Computed values

trigonal Ni7PtSn8 (space group P-3m1), -2.25% [1-100] uniaxial strain; r2SCAN; unit cell dimension a 7.833 Å; unit-cell edge length c 5.131 Å; volumetric mass density 9.318 g/cm^3; average nearest-neighbor distance 2.569 Å; shortest Ni–neighbor distance in the first coordination shell 2.560 Å; largest Ni–ligand distance in the first coordination shell 2.662 Å
rhombohedral Zr2AuAl3 (space group R-3m); r2SCAN; unit cell dimension a 5.342 Å; unit-cell edge length c 12.85 Å; volumetric mass density 7.222 g/cm^3; average nearest-neighbor distance 2.795 Å
InB3P3As (space group Cm), -0.5% biaxial strain in the (001) plane; r2SCAN; unit cell dimension a 12.93 Å; b-axis length 3.424 Å; unit-cell edge length c 6.152 Å; volumetric mass density 4.267 g/cm^3; average nearest-neighbor distance 2.064 Å; shortest In–neighbor distance in the first coordination shell 2.372 Å
trigonal GeSi2 (space group P-3m1), +2.4% (0001) biaxial strain; HSE06; unit cell dimension a 3.974 Å; unit-cell edge length c 19.11 Å; volumetric mass density 3.274 g/cm^3; average nearest-neighbor distance 2.394 Å; shortest Ge–neighbor distance in the first coordination shell 2.426 Å; largest Ge–ligand distance in the first coordination shell 2.472 Å
tetragonal Ba2TiSnS6 (space group P4mm), -1.6% (001) biaxial strain; r2SCAN; unit cell dimension a 6.606 Å; unit-cell edge length c 5.906 Å; volumetric mass density 4.082 g/cm^3; average nearest-neighbor distance 2.513 Å; shortest Ti–neighbor distance in the first coordination shell 2.206 Å; largest Ti–ligand distance in the first coordination shell 2.407 Å
monoclinic C6H5N3OS (space group P21), under 4 GPa pressure; r2SCAN+D3(BJ); unit cell dimension a 7.522 Å; b-axis length 3.393 Å; unit-cell edge length c 11.04 Å; volumetric mass density 1.988 g/cm^3; average nearest-neighbor distance 1.217 Å; shortest S–neighbor distance in the first coordination shell 1.628 Å
tetragonal AlB4N5 (space group I-4), -1.5% [001] uniaxial strain; HSE06; unit cell dimension a 5.944 Å; unit-cell edge length c 3.722 Å; volumetric mass density 3.542 g/cm^3; average nearest-neighbor distance 1.589 Å; shortest N–neighbor distance in the first coordination shell 1.560 Å; largest N–ligand distance in the first coordination shell 1.608 Å
tetragonal Mo4CrMn3 (space group P4/mmm); PBEsol; unit cell dimension a 2.963 Å; unit-cell edge length c 11.83 Å; volumetric mass density 9.597 g/cm^3; average nearest-neighbor distance 2.560 Å
monoclinic Ag10AlCd (space group C2/m), -2.25% (010) biaxial strain; r2SCAN; unit cell dimension a 9.445 Å; b-axis length 9.007 Å; unit-cell edge length c 4.885 Å; volumetric mass density 9.904 g/cm^3; average nearest-neighbor distance 2.824 Å; shortest Cd–neighbor distance in the first coordination shell 2.887 Å
C8H18N2Te4 (space group C2/m), +0.75% biaxial strain in the (100) plane; r2SCAN+D3(BJ); unit cell dimension a 15.84 Å; b-axis length 7.535 Å; unit-cell edge length c 7.470 Å; volumetric mass density 2.435 g/cm^3; average nearest-neighbor distance 1.229 Å; shortest H–neighbor distance in the first coordination shell 1.055 Å
orthorhombic CO2 (carbon dioxide) (space group Pbcn); HSE06+D3; unit cell dimension a 4.862 Å; b-axis length 6.425 Å; unit-cell edge length c 5.951 Å; volumetric mass density 1.573 g/cm^3; average nearest-neighbor distance 1.162 Å; vs measured: CO2 (solid, Pa-3): density = 1.565 g/cm³ (193 K)
orthorhombic WCrNi6 (space group Pmm2); PBEsol; unit cell dimension a 4.107 Å; b-axis length 4.947 Å; unit-cell edge length c 4.349 Å; volumetric mass density 11.05 g/cm^3; average nearest-neighbor distance 2.445 Å; shortest Cr–neighbor distance in the first coordination shell 2.468 Å
tetragonal MnAuZn6 (space group P4/mmm), ferromagnetic (100) planes stacked antiferromagnetically; PBEsol; unit cell dimension a 3.844 Å; unit-cell edge length c 7.544 Å; volumetric mass density 9.598 g/cm^3; average nearest-neighbor distance 2.645 Å
orthorhombic Pb3CdSe4 (space group Amm2); r2SCAN+rVV10; unit cell dimension a 8.687 Å; b-axis length 4.160 Å; unit-cell edge length c 12.17 Å; volumetric mass density 7.930 g/cm^3; average nearest-neighbor distance 2.807 Å; shortest Se–neighbor distance in the first coordination shell 2.674 Å
CrBO4 (space group I-4); r2SCAN; unit cell dimension a 4.507 Å; unit-cell edge length c 7.294 Å; volumetric mass density 2.842 g/cm^3; average nearest-neighbor distance 1.507 Å
rhombohedral BaVF6 (space group R-3); PBEsol; unit cell dimension a 7.347 Å; unit-cell edge length c 7.084 Å; volumetric mass density 4.548 g/cm^3; average nearest-neighbor distance 1.961 Å
SiO2 (space group Fd-3m); r2SCAN; unit cell dimension a 7.403 Å; volumetric mass density 1.968 g/cm^3; average nearest-neighbor distance 1.603 Å; shortest O–neighbor distance in the first coordination shell 1.603 Å; largest O–ligand distance in the first coordination shell 1.603 Å; vs measured: a = 7.14 Å (high-cristobalite, high-temperature cubic form), density = 2.2 g/cm³ (β-cristobalite, high-temperature form)
MnNiV2O7 (space group C2), -1.5% uniaxial strain along [001]; r2SCAN (remark: not the ground state); unit cell dimension a 6.386 Å; b-axis length 8.608 Å; unit-cell edge length c 4.900 Å; volumetric mass density 4.134 g/cm^3; average nearest-neighbor distance 1.773 Å; shortest Ni–neighbor distance in the first coordination shell 2.033 Å
orthorhombic Co3Pd4Ni (space group Pmm2); PBEsol; unit cell dimension a 2.652 Å; b-axis length 4.230 Å; unit-cell edge length c 9.055 Å; volumetric mass density 10.81 g/cm^3; average nearest-neighbor distance 2.563 Å; shortest Pd–neighbor distance in the first coordination shell 2.555 Å
Ga6P2AsSb3 (space group P3m1), -1% biaxial strain in the (0001) plane; r2SCAN; unit cell dimension a 4.086 Å; unit-cell edge length c 20.33 Å; volumetric mass density 5.200 g/cm^3; average nearest-neighbor distance 2.462 Å; shortest Ga–neighbor distance in the first coordination shell 2.352 Å; largest Ga–ligand distance in the first coordination shell 2.657 Å
rhombohedral C3H12InN (space group R3m), under 3 GPa pressure; HSE06+D3; unit cell dimension a 8.747 Å; unit-cell edge length c 6.569 Å; volumetric mass density 2.025 g/cm^3; average nearest-neighbor distance 1.259 Å; average In-site bond length (3 nearest neighbors) 1.713 Å
hexagonal MnCoGe (space group P-62m); PBEsol; unit cell dimension a 6.090 Å; volumetric mass density 8.282 g/cm^3; average nearest-neighbor distance 2.388 Å
WTiSSe3 (space group C2/m), at 1.5 GPa; r2SCAN+D3(BJ); unit cell dimension a 25.61 Å; b-axis length 3.300 Å; unit-cell edge length c 5.804 Å; volumetric mass density 6.944 g/cm^3; average nearest-neighbor distance 2.478 Å; shortest S–neighbor distance in the first coordination shell 2.410 Å
monoclinic C8H2Br4O4 (space group C2/m); rVV10; unit cell dimension a 7.931 Å; b-axis length 11.54 Å; unit-cell edge length c 6.215 Å; volumetric mass density 2.828 g/cm^3; average nearest-neighbor distance 1.392 Å; lattice parameter β (conventional cell) 95.95 deg